Simulation summary

* hafnium orthosilicate [I41/amd, tetragonal], (B(Si) + P(Si)) complex, charge -1, spin 1/2, about C1 symmetry, nucleus: Si with 4 O at 1.62 to 1.63 Å, 5.49 Å from the atom with the most spin: r²SCAN on HSE06 geometries (remark: this charge is never the stable one) spin density integrated over the atom's Voronoi cell 0.001 electrons